Relaxed structures from a DFT study of these cases:
- (tert-butylimido)tris(dimethylamido)tantalum adsorbed on a full inhibitor layer of butanethiol (bound by BuSH → C4H9S* + ½ H2; 6.1 per nm²) on bare W(110)
- the reaction Ta(NtBu)(NMe2)3 → C10H26N4Ta* + H* (by C-H scission; Ta(NtBu)(NMe2)3 = (tert-butylimido)tris(dimethylamido)tantalum) at a full inhibitor layer of butanethiol (bound by BuSH → C4H9S* + ½ H2; 6.1 per nm²) on bare W(110)
- the reaction Ta(NtBu)(NMe2)3 → Ta(NtBu)(NMe2)2* + NMe2* (Ta(NtBu)(NMe2)3 = (tert-butylimido)tris(dimethylamido)tantalum) at a full inhibitor layer of butanethiol (bound by BuSH → C4H9S* + ½ H2; 6.1 per nm²) on bare W(110)
- the reaction [C4H9S]* + Ta(NtBu)(NMe2)3 → NMe2* + [C4H9S]Ta(NtBu)(NMe2)2 (Ta(NtBu)(NMe2)3 = (tert-butylimido)tris(dimethylamido)tantalum) at a full inhibitor layer of butanethiol (bound by BuSH → C4H9S* + ½ H2; 6.1 per nm²) on bare W(110)
- (tert-butylimido)tris(dimethylamido)tantalum adsorbed on a full inhibitor layer of butanethiol (bound by BuSH → C4H9S* + ½ H2; 6.1 per nm²), less one molecule per cell, on bare W(110)
- the reaction Ta(NtBu)(NMe2)3 → C10H26N4Ta* + H* (by C-H scission; Ta(NtBu)(NMe2)3 = (tert-butylimido)tris(dimethylamido)tantalum) at a full inhibitor layer of butanethiol (bound by BuSH → C4H9S* + ½ H2; 6.1 per nm²), less one molecule per cell, on bare W(110)
- the reaction [C4H9S]* + Ta(NtBu)(NMe2)3 → NMe2* + [C4H9S]Ta(NtBu)(NMe2)2 (Ta(NtBu)(NMe2)3 = (tert-butylimido)tris(dimethylamido)tantalum) at a full inhibitor layer of butanethiol (bound by BuSH → C4H9S* + ½ H2; 6.1 per nm²), less one molecule per cell, on bare W(110)
- the reaction Ta(NtBu)(NMe2)3 → Ta(NtBu)(NMe2)2* + NMe2* (Ta(NtBu)(NMe2)3 = (tert-butylimido)tris(dimethylamido)tantalum) at a full inhibitor layer of butanethiol (bound by BuSH → C4H9S* + ½ H2; 6.1 per nm²), less one molecule per cell, on bare W(110)

They can include metastable forms and reference structures, such as a clean host or a free molecule. Learned potentials proposed many of the starting structures, and made any amorphous part.

A slab (C46H108N4S9TaW84), relaxed in r2SCAN+rVV10 with the first 42 atoms held:
252
Lattice="12.9382 0 0 -5.9863 11.47 0 0 0 35" pbc="T T F"
W 3.862 0.273 6
W 11.586 0.819 6
W 6.373 1.365 6
W 1.159 1.912 6
W 8.883 2.458 6
W 3.669 3.004 6
W -1.545 3.55 6
W 6.179 4.096 6
W 0.965 4.643 6
W 8.69 5.189 6
W 3.476 5.735 6
W -1.738 6.281 6
W 5.986 6.827 6
W 0.772 7.374 6
W 8.497 7.92 6
W 3.283 8.466 6
W -1.931 9.012 6
W 5.793 9.558 6
W 0.579 10.104 6
W -4.635 10.651 6
W 3.09 11.197 6
W 0 0 8.235
W 7.724 0.546 8.235
W 2.51 1.092 8.235
W 10.235 1.639 8.235
W 5.021 2.185 8.235
W -0.193 2.731 8.235
W 7.531 3.277 8.235
W 2.317 3.823 8.235
W 10.042 4.37 8.235
W 4.828 4.916 8.235
W -0.386 5.462 8.235
W 7.338 6.008 8.235
W 2.124 6.554 8.235
W -3.09 7.101 8.235
W 4.635 7.647 8.235
W -0.579 8.193 8.235
W 7.145 8.739 8.235
W 1.931 9.285 8.235
W -3.283 9.832 8.235
W 4.441 10.378 8.235
W -0.772 10.924 8.235
W 3.858 0.275 10.45
W 8.878 2.466 10.449
W 3.685 2.997 10.443
W -4.624 10.651 10.448
W 11.588 0.819 10.486
W 6.383 1.353 10.452
W 1.164 1.911 10.493
W -1.545 3.558 10.5
W 6.17 4.102 10.456
W 0.973 4.638 10.491
W 8.692 5.185 10.458
W 3.472 5.74 10.502
W -1.75 6.288 10.453
W 5.988 6.83 10.477
W 0.75 7.362 10.484
W 8.488 7.921 10.455
W 3.276 8.448 10.473
W -1.926 9.011 10.454
W 5.792 9.562 10.495
W 0.577 10.098 10.464
W 3.102 11.205 10.49
W 7.713 0.553 12.618
W 2.518 1.101 12.621
W 5.019 2.168 12.639
W -0.204 2.708 12.614
W 7.525 3.265 12.63
W 10.039 4.367 12.627
W 4.849 4.898 12.623
W -3.099 7.098 12.624
W -0.593 8.204 12.632
W 7.159 8.742 12.613
W -3.279 9.824 12.637
W 4.387 10.286 12.629
W -0.789 10.927 12.644
W 2.346 3.785 12.73
W 7.338 5.995 12.657
W 2.117 6.603 12.677
W 1.884 9.287 12.666
W 10.203 1.636 12.765
W -0.426 5.478 12.778
W 4.634 7.611 12.803
W -5.962 11.436 12.761
S 11.235 0.219 14.429
S 9.051 3.066 14.527
S 0.672 4.094 14.453
S -1.569 6.864 14.52
S 6.587 7.359 14.539
S 0.8 10.631 14.485
S -4.139 11.116 14.524
S 4.26 3.437 14.563
S 3.327 6.782 14.756
H 3.699 0.603 15.739
H 6.972 1.243 15.711
H 6.302 4.03 15.692
H 2.424 8.852 15.702
H 9.014 5.134 15.765
H 8.506 8.08 15.802
H -1.402 8.922 15.772
C 7.31 0.229 15.942
H 8.403 0.212 15.94
H 10.593 4.338 15.914
H 0.092 7.97 15.901
C 2.632 0.548 15.975
H 2.226 1.564 15.967
C 5.253 4.16 15.975
C 9.512 4.182 15.969
H 5.017 5.226 15.988
C -0.999 7.922 15.962
C 3.171 8.124 16.027
C 7.432 8.166 15.993
H 4.145 8.624 16.034
H 7.163 9.225 15.959
H -0.263 0.998 16.138
C 11.601 0.802 16.154
H 11.074 1.754 16.229
C 1.065 4.634 16.195
H 2.156 4.638 16.23
H 0.718 5.667 16.226
H 5.744 10.363 17.141
H 0.785 2.762 17.227
H 7.997 3.365 17.247
H -0.635 3.792 17.222
H -2.586 7.236 17.23
H -3.193 10.277 17.218
H 4.154 11.095 17.211
H -0.358 11.236 17.193
C 0.736 11.161 17.232
H 5.265 2.453 17.286
C 4.891 3.484 17.282
C 9.075 3.559 17.281
C 0.458 3.805 17.306
H 7.272 6.437 17.253
C -1.494 7.33 17.264
H 5.898 7.516 17.346
C 6.993 7.498 17.28
H 0.96 10.091 17.316
C -3.645 11.276 17.265
C 5.224 11.32 17.263
H 9.547 2.577 17.406
H 3.799 3.407 17.368
H -1.111 6.308 17.375
H 1.798 7.219 17.424
C 2.855 7.506 17.381
H -4.725 11.108 17.356
H 3.422 6.572 17.493
H 3.916 0.72 18.418
H 7.015 1.486 18.386
H 6.506 4.404 18.377
H 8.891 5.396 18.387
H -1.493 9.172 18.372
C 7.252 0.419 18.465
H 8.348 0.365 18.471
C 2.839 0.542 18.506
H 2.379 1.539 18.543
C 5.428 4.247 18.49
C 9.41 4.436 18.484
H 10.478 4.678 18.469
H 4.985 5.25 18.499
H 8.678 8.142 18.456
C -1.086 8.16 18.476
C 7.584 8.164 18.518
H 0.004 8.28 18.483
H 4.248 8.691 18.495
H 7.315 9.226 18.515
H 2.637 9.363 18.458
C 11.558 0.463 18.62
C 3.188 8.421 18.552
H -0.303 0.663 18.651
H 11.075 1.444 18.703
C 0.862 4.367 18.672
H 0.617 5.435 18.705
H 1.954 4.313 18.774
H 5.612 2.558 19.845
C 5.136 3.542 19.805
H -0.898 3.723 19.763
C 0.191 3.655 19.84
C 9.052 3.783 19.813
H -2.62 7.384 19.809
C -1.538 7.545 19.793
C 7.123 7.52 19.819
H 5.653 10.084 19.762
H -2.992 10.262 19.784
H 4.095 10.906 19.842
C 5.176 11.066 19.808
C -3.445 11.258 19.797
C 0.716 11.332 19.773
H -0.375 11.404 19.803
H 0.451 2.593 19.865
H 9.584 2.836 19.942
H 4.062 3.387 19.93
H 7.982 3.566 19.874
H 7.422 6.469 19.868
H 6.032 7.551 19.907
C 2.896 7.773 19.897
H 0.973 10.276 19.898
H -4.522 11.122 19.934
H -1.064 6.573 19.956
H 3.47 6.849 20.012
H 1.838 7.508 19.99
H 7.098 0.406 20.633
H -1.284 8.183 20.642
H 11.459 0.064 20.749
H 2.926 0.319 20.67
H 5.49 4.12 20.662
H 9.31 4.428 20.657
H 7.543 8.03 20.69
H 3.15 8.43 20.733
H 0.481 4.089 20.801
H 2.636 5.026 21.209
H 2.541 2.563 21.407
H 11.229 2.083 21.717
H -1.973 6.133 22.196
C 2.803 5.078 22.295
H 0.275 7.35 22.328
C 2.734 2.689 22.483
H 10.907 3.629 22.517
H 3.892 5.106 22.451
H 3.821 2.616 22.639
C 11.12 2.576 22.694
H 2.376 6.01 22.662
H -0.168 0.442 22.913
H 2.268 1.836 22.989
N 2.205 3.947 22.97
H -2.741 7.448 23.104
H 10.249 2.124 23.194
C -2.207 6.499 23.198
H -0.51 8.668 23.219
C -0.006 7.703 23.323
N -0.621 2.433 23.492
H -2.862 5.776 23.688
C -0.347 1.047 23.817
H 0.905 7.846 23.908
C -0.918 6.677 24.009
N -0.235 5.418 24.086
Ta 0.608 3.856 24.163
H 11.753 0.59 24.363
H 0.537 0.958 24.458
H 2.54 2.062 25.37
C -1.265 7.16 25.423
H -1.784 8.121 25.39
H -1.912 6.434 25.92
H -0.356 7.277 26.016
N 1.14 3.487 26.051
C 2.183 2.512 26.303
H 3.055 2.973 26.79
H 1.829 1.697 26.952
H -0.068 4.871 27.049
C 0.704 4.136 27.269
H 1.539 4.65 27.767
H 0.295 3.408 27.984

A slab (C46H108N4S9TaW84), relaxed in r2SCAN+rVV10 with the first 42 atoms held:
252
Lattice="12.9382 0 0 -5.9863 11.47 0 0 0 35" pbc="T T F"
W 3.862 0.273 6
W 11.586 0.819 6
W 6.373 1.365 6
W 1.159 1.912 6
W 8.883 2.458 6
W 3.669 3.004 6
W -1.545 3.55 6
W 6.179 4.096 6
W 0.965 4.643 6
W 8.69 5.189 6
W 3.476 5.735 6
W -1.738 6.281 6
W 5.986 6.827 6
W 0.772 7.374 6
W 8.497 7.92 6
W 3.283 8.466 6
W -1.931 9.012 6
W 5.793 9.558 6
W 0.579 10.104 6
W -4.635 10.651 6
W 3.09 11.197 6
W 0 0 8.235
W 7.724 0.546 8.235
W 2.51 1.092 8.235
W 10.235 1.639 8.235
W 5.021 2.185 8.235
W -0.193 2.731 8.235
W 7.531 3.277 8.235
W 2.317 3.823 8.235
W 10.042 4.37 8.235
W 4.828 4.916 8.235
W -0.386 5.462 8.235
W 7.338 6.008 8.235
W 2.124 6.554 8.235
W -3.09 7.101 8.235
W 4.635 7.647 8.235
W -0.579 8.193 8.235
W 7.145 8.739 8.235
W 1.931 9.285 8.235
W -3.283 9.832 8.235
W 4.441 10.378 8.235
W -0.772 10.924 8.235
W 3.849 0.273 10.447
W 3.681 3 10.443
W -1.93 9.01 10.449
W 11.581 0.811 10.474
W 6.383 1.353 10.454
W 1.16 1.926 10.486
W 8.888 2.462 10.478
W -1.539 3.553 10.495
W 6.172 4.097 10.46
W 0.973 4.643 10.49
W 8.688 5.182 10.458
W 3.472 5.744 10.503
W -1.746 6.288 10.45
W 5.987 6.827 10.48
W 0.753 7.366 10.479
W 8.491 7.919 10.452
W 3.274 8.458 10.478
W 5.789 9.54 10.477
W 0.577 10.099 10.463
W -4.641 10.65 10.464
W 3.109 11.203 10.489
W 7.696 0.556 12.619
W 2.519 1.091 12.617
W 5.007 2.167 12.633
W -0.239 2.654 12.636
W 10.04 4.377 12.619
W 4.841 4.895 12.627
W 7.333 5.998 12.649
W -3.099 7.098 12.623
W -0.582 8.201 12.636
W 7.16 8.744 12.618
W 1.897 9.297 12.645
W -3.272 9.82 12.642
W -0.79 10.915 12.642
W 7.524 3.263 12.656
W 2.338 3.791 12.727
W 2.117 6.61 12.675
W 4.461 10.351 12.664
W -5.959 11.441 12.664
W 10.217 1.622 12.799
W -0.421 5.475 12.757
W 4.631 7.629 12.807
S 0.639 4.075 14.423
S 9.078 3.212 14.533
S -1.565 6.875 14.507
S 6.529 7.358 14.519
S 0.74 10.707 14.508
S -4.25 11.096 14.481
S 4.22 3.433 14.551
S 10.102 0.071 14.737
S 3.298 6.818 14.764
H 12.366 0.273 15.664
H 3.531 0.67 15.72
H 6.356 1.257 15.748
H 2.383 8.895 15.694
H 6.208 3.994 15.786
H -1.491 8.921 15.776
H 8.818 5.191 15.877
H 8.324 8.235 15.865
C 6.913 0.35 16.002
C 2.471 0.532 15.954
C 11.367 0.548 16.009
H 1.985 1.511 15.973
C 5.148 4.146 16.014
C 9.4 4.277 16.03
H 10.461 4.537 16
H 4.93 5.216 16.011
C -1.081 7.927 15.98
H 0.011 7.994 15.97
C 3.118 8.16 16.03
C 7.24 8.214 16.016
H 6.864 9.24 15.979
H 7.978 0.587 16.055
H 11.319 1.64 16.063
H 4.091 8.659 16.057
C 0.98 4.646 16.16
H 2.07 4.665 16.216
H 0.623 5.677 16.163
H 0.674 2.783 17.202
H -0.728 3.835 17.2
H -2.717 7.227 17.181
H -3.21 10.257 17.168
C -3.744 11.214 17.229
H 5.02 2.428 17.3
H 9.565 2.575 17.33
H 7.96 3.266 17.262
H 3.607 3.456 17.344
C 4.703 3.478 17.299
C 9.024 3.529 17.294
C 0.366 3.831 17.277
H 7.194 6.459 17.256
C -1.625 7.315 17.255
H 5.737 7.427 17.333
C 6.831 7.494 17.286
H 0.813 10.109 17.292
H 5.274 10.31 17.311
H -4.806 10.958 17.313
H -0.654 11.064 17.257
C 0.441 11.14 17.266
C 5.002 11.371 17.331
H -1.25 6.29 17.362
H 1.716 7.253 17.396
C 2.772 7.548 17.379
H 3.909 11.389 17.438
H 3.341 6.617 17.513
H 3.751 0.732 18.409
H -1.653 9.137 18.394
H 2.528 9.419 18.433
C 6.898 0.402 18.52
H 7.995 0.435 18.517
C 2.682 0.505 18.478
H -0.243 0.569 18.476
H 6.577 1.448 18.474
H 2.176 1.479 18.5
C 5.237 4.191 18.538
H 6.328 4.27 18.476
H 4.867 5.223 18.542
H 8.781 5.28 18.525
C -1.255 8.122 18.493
H -0.166 8.236 18.538
C 7.353 8.195 18.537
H 8.447 8.252 18.49
H 7.005 9.234 18.534
C 11.603 0.57 18.554
H 11.31 1.627 18.567
C 9.326 4.329 18.557
C 0.801 4.41 18.627
H 10.388 4.601 18.564
C 3.062 8.47 18.558
H 4.126 8.728 18.553
H 1.897 4.414 18.672
H 0.503 5.464 18.677
H 0.526 2.605 19.799
C 4.84 3.498 19.835
C 8.981 3.572 19.833
H -0.855 3.697 19.837
C 0.238 3.659 19.826
H -2.84 7.333 19.755
C -1.758 7.488 19.782
C 6.919 7.514 19.828
H -3.094 10.245 19.778
C -3.591 11.219 19.77
C 0.421 11.233 19.813
H 5.242 2.482 19.886
H 9.529 2.627 19.886
H 7.915 3.331 19.874
H 3.751 3.419 19.919
H -1.295 6.51 19.947
H 7.277 6.481 19.873
H 5.829 7.486 19.909
H 1.632 7.589 19.941
C 2.699 7.832 19.891
H 0.769 10.2 19.899
H 5.493 10.32 19.877
H -4.663 11.038 19.893
H -0.672 11.213 19.855
C 5.184 11.368 19.852
H 3.248 6.896 20.031
H 4.094 11.387 19.955
H 2.741 0.308 20.643
H -1.533 8.112 20.648
H 6.765 0.309 20.689
H 11.596 0.392 20.727
H 5.204 4.045 20.708
H 9.229 4.152 20.725
H 7.306 8.038 20.706
H 2.931 8.486 20.735
H 0.595 4.078 20.771
H 3.073 5.056 21.495
H 0.51 1.325 21.801
H 11.246 2.488 21.761
H -2.089 5.947 22.244
H 0.01 7.419 22.302
H 1.978 6.141 22.368
C 2.803 5.441 22.487
H 3.832 2.938 22.689
C 0.478 1.399 22.897
C 11.29 2.505 22.859
H 3.675 5.994 22.869
H -2.959 7.272 23.042
H 1.517 1.451 23.24
H 10.777 1.601 23.22
H 10.738 3.376 23.208
C -2.361 6.372 23.212
H -0.852 8.691 23.185
H 0.048 0.463 23.283
N -0.281 2.554 23.331
C -0.276 7.768 23.296
N 2.427 4.367 23.382
C 3.528 3.452 23.613
H 9.964 5.645 23.748
H 0.633 7.989 23.858
H 4.41 3.978 24.006
C -1.097 6.694 24.02
N -0.306 5.506 24.152
H 3.26 2.685 24.347
Ta 0.675 4.03 24.274
H -2.124 8.093 25.334
C -1.492 7.205 25.411
H 1.49 1.619 25.667
H -2.039 6.432 25.953
H -0.6 7.463 25.984
N 0.927 3.581 26.203
C 1.346 2.24 26.557
H 2.294 2.244 27.115
H 0.338 5.383 27.083
H 0.595 1.735 27.181
C 0.666 4.388 27.377
H -0.115 3.936 28.005
H 1.567 4.488 27.999

A slab (C36H81S9W84), relaxed in r2SCAN+rVV10 with the first 42 atoms held:
210
Lattice="12.9382 0 0 -5.9863 11.47 0 0 0 27.5" pbc="T T F"
W 3.862 0.273 6
W 11.586 0.819 6
W 6.373 1.365 6
W 1.159 1.912 6
W 8.883 2.458 6
W 3.669 3.004 6
W -1.545 3.55 6
W 6.179 4.096 6
W 0.965 4.643 6
W 8.69 5.189 6
W 3.476 5.735 6
W -1.738 6.281 6
W 5.986 6.827 6
W 0.772 7.374 6
W 8.497 7.92 6
W 3.283 8.466 6
W -1.931 9.012 6
W 5.793 9.558 6
W 0.579 10.104 6
W -4.635 10.651 6
W 3.09 11.197 6
W 0 0 8.235
W 7.724 0.546 8.235
W 2.51 1.092 8.235
W 10.235 1.639 8.235
W 5.021 2.185 8.235
W -0.193 2.731 8.235
W 7.531 3.277 8.235
W 2.317 3.823 8.235
W 10.042 4.37 8.235
W 4.828 4.916 8.235
W -0.386 5.462 8.235
W 7.338 6.008 8.235
W 2.124 6.554 8.235
W -3.09 7.101 8.235
W 4.635 7.647 8.235
W -0.579 8.193 8.235
W 7.145 8.739 8.235
W 1.931 9.285 8.235
W -3.283 9.832 8.235
W 4.441 10.378 8.235
W -0.772 10.924 8.235
W 3.849 0.273 10.447
W 3.682 3 10.442
W -1.746 6.289 10.45
W -1.93 9.01 10.448
W 11.58 0.81 10.475
W 6.383 1.352 10.454
W 1.16 1.926 10.486
W 8.888 2.462 10.478
W -1.539 3.552 10.495
W 6.172 4.097 10.461
W 0.973 4.643 10.491
W 8.688 5.182 10.458
W 3.472 5.745 10.504
W 5.988 6.827 10.48
W 0.753 7.365 10.479
W 8.491 7.919 10.453
W 3.273 8.458 10.479
W 5.789 9.539 10.476
W 0.578 10.099 10.463
W -4.641 10.651 10.464
W 3.109 11.201 10.488
W 7.697 0.555 12.617
W 2.519 1.093 12.616
W 5.007 2.165 12.633
W -0.241 2.655 12.638
W 10.039 4.376 12.618
W 4.842 4.894 12.629
W 7.332 5.998 12.65
W -3.099 7.099 12.625
W -0.584 8.203 12.635
W 7.16 8.745 12.616
W 1.897 9.296 12.644
W -3.273 9.82 12.643
W -0.789 10.913 12.644
W 7.524 3.261 12.656
W 2.338 3.791 12.725
W 2.117 6.609 12.677
W 4.461 10.351 12.665
W -5.96 11.44 12.663
W 10.215 1.62 12.799
W -0.428 5.477 12.757
W 4.631 7.629 12.805
S 0.64 4.078 14.419
S 9.075 3.214 14.534
S -1.558 6.89 14.512
S 6.532 7.362 14.52
S 0.745 10.718 14.509
S -4.24 11.103 14.481
S 4.223 3.431 14.552
S 10.102 0.066 14.74
S 3.304 6.818 14.766
H 12.37 0.271 15.649
H 3.56 0.643 15.716
H 6.323 1.261 15.746
H 2.394 8.894 15.705
H 6.214 3.95 15.799
H -1.472 8.927 15.794
H 8.802 5.196 15.871
H 8.333 8.245 15.856
C 6.906 0.37 15.998
C 2.499 0.521 15.955
C 11.374 0.549 15.999
H 7.965 0.635 16.041
H 2.029 1.508 15.978
H 11.329 1.642 16.042
C 5.157 4.131 16.018
C 9.393 4.288 16.025
H 10.452 4.558 15.992
H 4.967 5.207 16.007
C -1.063 7.931 15.991
H 0.029 7.995 15.973
C 3.132 8.159 16.035
C 7.25 8.22 16.013
H 6.87 9.245 15.979
H 4.104 8.658 16.055
C 0.979 4.634 16.158
H 2.068 4.65 16.217
H 0.624 5.665 16.172
H 0.677 2.762 17.186
H -0.732 3.806 17.181
H 7.209 6.462 17.247
H -2.691 7.25 17.215
H -3.2 10.244 17.171
C -3.725 11.206 17.23
H 4.966 2.426 17.314
H 9.581 2.593 17.329
H 7.966 3.261 17.259
H 3.589 3.501 17.347
C 4.685 3.485 17.306
C 9.027 3.539 17.292
C 0.361 3.808 17.265
C -1.597 7.315 17.269
H 5.756 7.435 17.339
C 6.85 7.498 17.284
H 0.858 10.131 17.293
H 5.312 10.336 17.342
H -4.79 10.961 17.313
H -0.632 11.05 17.266
C 0.46 11.152 17.267
C 5.025 11.394 17.337
H -1.242 6.281 17.355
H 1.739 7.253 17.411
C 2.796 7.544 17.385
H 3.362 6.61 17.509
H 3.933 11.401 17.452
H -0.217 0.64 18.444
H 3.775 0.716 18.409
H -1.564 9.12 18.439
C 6.907 0.428 18.518
C 2.705 0.497 18.476
H 8.002 0.488 18.508
C 11.63 0.641 18.531
H 2.207 1.475 18.494
H 6.557 1.465 18.474
H 11.333 1.695 18.498
C 5.238 4.187 18.544
H 6.332 4.207 18.495
H 4.923 5.237 18.526
H 8.752 5.286 18.522
C -1.183 8.096 18.512
H -0.091 8.189 18.53
C 7.383 8.191 18.534
H 8.477 8.246 18.478
H 7.036 9.23 18.541
H 2.571 9.409 18.453
C 9.315 4.346 18.554
C 0.785 4.384 18.619
H 10.372 4.636 18.56
C 3.102 8.458 18.568
H 4.168 8.712 18.553
H 1.88 4.407 18.665
H 0.469 5.432 18.673
H 0.573 2.58 19.809
C 4.788 3.535 19.845
H -0.856 3.609 19.814
C 0.236 3.62 19.815
C 8.987 3.582 19.831
H -2.755 7.362 19.82
C -1.666 7.454 19.807
C 6.959 7.501 19.823
H -3.082 10.243 19.785
C -3.578 11.218 19.769
C 0.453 11.246 19.813
C 11.213 0.032 19.863
H 5.138 2.501 19.913
H 9.561 2.654 19.888
H 7.928 3.312 19.869
H 3.697 3.512 19.915
H -1.252 6.449 19.926
H 7.308 6.465 19.853
H 5.869 7.48 19.914
C 2.746 7.817 19.903
H 0.821 10.219 19.891
H 5.558 10.463 19.946
H -4.65 11.038 19.884
H -0.638 11.207 19.866
H 10.123 0.032 19.966
H 3.281 6.871 20.035
H 1.677 7.595 19.963
H 2.749 0.309 20.642
H 6.796 0.325 20.688
H 11.63 0.584 20.708
H 5.168 4.074 20.716
H 9.215 4.172 20.721
H -1.369 8.043 20.678
H 7.357 8.014 20.701
H 3.001 8.467 20.743
H 0.565 4.072 20.754

A slab (C42H99N4S8TaW84), relaxed in r2SCAN+rVV10 with the first 42 atoms held:
238
Lattice="12.9382 0 0 -5.9863 11.47 0 0 0 35" pbc="T T F"
W 3.862 0.273 6
W 11.586 0.819 6
W 6.373 1.365 6
W 1.159 1.912 6
W 8.883 2.458 6
W 3.669 3.004 6
W -1.545 3.55 6
W 6.179 4.096 6
W 0.965 4.643 6
W 8.69 5.189 6
W 3.476 5.735 6
W -1.738 6.281 6
W 5.986 6.827 6
W 0.772 7.374 6
W 8.497 7.92 6
W 3.283 8.466 6
W -1.931 9.012 6
W 5.793 9.558 6
W 0.579 10.104 6
W -4.635 10.651 6
W 3.09 11.197 6
W 0 0 8.235
W 7.724 0.546 8.235
W 2.51 1.092 8.235
W 10.235 1.639 8.235
W 5.021 2.185 8.235
W -0.193 2.731 8.235
W 7.531 3.277 8.235
W 2.317 3.823 8.235
W 10.042 4.37 8.235
W 4.828 4.916 8.235
W -0.386 5.462 8.235
W 7.338 6.008 8.235
W 2.124 6.554 8.235
W -3.09 7.101 8.235
W 4.635 7.647 8.235
W -0.579 8.193 8.235
W 7.145 8.739 8.235
W 1.931 9.285 8.235
W -3.283 9.832 8.235
W 4.441 10.378 8.235
W -0.772 10.924 8.235
W 3.857 0.274 10.455
W 11.583 0.815 10.485
W 6.376 1.357 10.458
W 1.167 1.913 10.491
W 8.883 2.464 10.465
W 3.683 3.002 10.457
W -1.547 3.558 10.49
W 6.171 4.101 10.459
W 0.957 4.629 10.481
W 8.694 5.185 10.454
W 3.465 5.728 10.496
W -1.746 6.292 10.457
W 5.982 6.825 10.465
W 0.77 7.361 10.496
W 8.487 7.919 10.458
W 3.278 8.459 10.452
W -1.922 9.006 10.459
W 5.8 9.567 10.485
W 0.579 10.1 10.466
W -4.629 10.653 10.464
W 3.094 11.207 10.486
W 7.711 0.554 12.616
W 2.513 1.081 12.622
W 5.017 2.17 12.643
W -0.226 2.677 12.607
W 7.513 3.27 12.643
W 10.031 4.368 12.624
W 4.826 4.929 12.647
W 7.337 5.993 12.645
W 2.164 6.62 12.615
W -3.102 7.09 12.643
W -0.568 8.196 12.649
W 7.158 8.73 12.616
W -3.28 9.809 12.641
W 4.414 10.332 12.623
W -0.785 10.916 12.647
W 4.632 7.626 12.686
W 1.914 9.273 12.687
W 10.208 1.627 12.772
W 2.339 3.802 12.768
W -0.414 5.471 12.767
W 6.954 11.44 12.772
S 0.585 4.015 14.41
S 11.173 0.135 14.512
S 9.053 3.136 14.546
S 4.126 3.464 14.52
S -1.55 6.889 14.526
S 6.376 7.264 14.484
S 0.789 10.651 14.487
S -4.122 11.102 14.541
H 3.798 0.419 15.745
H 6.641 1.25 15.706
H 8.273 8.06 15.727
H 5.88 4.514 15.802
H 8.825 5.194 15.783
H -1.415 8.946 15.786
H 4.599 8.943 15.824
H 3.119 9.837 15.803
C 7.163 0.316 15.936
H 8.238 0.508 15.918
C 7.202 8.115 15.943
H 6.9 9.165 15.92
C 2.729 0.474 15.975
H 2.429 1.525 15.962
C 9.38 4.277 16.001
C 4.815 4.378 16.01
H 10.448 4.511 15.992
H 4.329 5.358 16.017
C -1.044 7.939 16.001
H 0.049 7.959 15.995
C 0.642 4.116 16.255
C 4.841 11.028 16.271
C 4.06 9.736 16.352
H 1.704 4.159 16.507
H 0.18 5.075 16.504
H 0.388 2.007 16.579
H -1.106 2.911 16.585
H 10.3 0.397 16.736
H 5.83 10.951 16.734
C -0.062 2.948 16.915
H 5.003 2.579 17.158
H 7.866 3.391 17.234
H 7.165 6.386 17.209
H -2.71 7.328 17.21
C 6.811 7.424 17.231
H -3.299 10.204 17.232
H -0.369 11.009 17.199
C 0.718 11.149 17.23
C 4.56 3.577 17.27
C 8.942 3.601 17.286
C -1.616 7.366 17.282
H 5.72 7.365 17.297
H 2.048 8.084 17.339
H 1.146 10.144 17.317
C -3.625 11.252 17.273
H 9.432 2.621 17.366
H 3.483 3.412 17.393
H -1.288 6.327 17.404
H 3.557 7.19 17.383
H -4.717 11.22 17.376
C 3.78 9.312 17.79
C 3.005 8.003 17.863
H 4.721 9.216 18.344
H 3.214 10.099 18.3
H 4.053 0.536 18.364
H 6.658 1.499 18.385
C 0.006 3.048 18.438
H 6.191 4.383 18.416
H 8.785 5.411 18.442
H 8.443 8.145 18.441
H -1.56 9.198 18.41
C 2.966 0.475 18.489
C 7.086 0.494 18.462
H 8.174 0.638 18.476
H 2.616 1.512 18.516
C 5.11 4.246 18.526
C 9.257 4.426 18.53
C 7.347 8.124 18.474
C -1.203 8.167 18.514
H -0.109 8.234 18.548
H 7.031 9.175 18.462
H 10.335 4.618 18.565
H 4.69 5.253 18.62
H -0.251 0.932 18.832
H 11.183 1.849 18.834
H 1.055 3.085 18.754
H -0.437 3.997 18.76
H 2.813 7.72 18.9
C -0.701 1.886 19.122
H 5.173 2.415 19.696
C 4.809 3.442 19.785
H 7.737 3.572 19.832
C 8.815 3.753 19.824
H 7.168 6.403 19.781
H -2.811 7.471 19.803
H 5.777 7.488 19.832
C 6.869 7.455 19.755
C -1.721 7.562 19.812
H -3.021 10.22 19.813
H 1.081 10.293 19.835
H -0.434 11.184 19.79
C -3.358 11.26 19.805
C 0.652 11.296 19.755
H 9.309 2.785 19.951
H 3.732 3.391 19.969
H -1.311 6.56 19.967
H -4.437 11.254 19.973
H 4.409 11.03 20.054
H -0.653 1.962 20.21
H 2.698 5.934 20.21
H 1.16 7.821 20.527
H 6.944 0.399 20.635
H 7.27 7.942 20.645
H 3.093 0.3 20.653
H 5.277 3.884 20.667
H 9.054 4.368 20.695
H -1.445 8.17 20.677
H 6.65 10.436 20.694
H 3.043 10.511 21.037
C 4.06 10.912 21.089
C 3.047 6.055 21.247
H 4.099 5.779 21.286
H 9.989 0.447 21.536
C 1.488 7.84 21.576
N 2.869 7.416 21.708
C 6.314 10.452 21.741
N 4.934 10.034 21.841
H 2.48 5.339 21.863
H 6.675 5.544 21.936
H 1.344 8.862 21.944
H 12.436 0.011 22.108
H 0.807 7.19 22.146
H 6.957 9.793 22.321
H 8.057 7.524 22.717
Ta 4.132 8.497 22.831
C 6.501 5.285 22.982
H 5.544 4.763 23.056
H 7.293 4.605 23.308
H 2.294 10.69 23.253
N 5.444 7.431 23.375
C 6.478 6.553 23.844
C 7.835 7.261 23.753
H 8.637 6.618 24.123
H 7.821 8.177 24.347
C 2.305 10.33 24.287
N 3.161 9.168 24.436
H 1.266 10.107 24.569
H 2.651 11.165 24.913
C 6.198 6.172 25.303
H 5.227 5.68 25.382
H 6.964 5.49 25.681
C 3.224 8.724 25.811
H 6.189 7.064 25.931
H 3.868 7.852 25.898
H 2.226 8.455 26.187
H 3.617 9.514 26.467
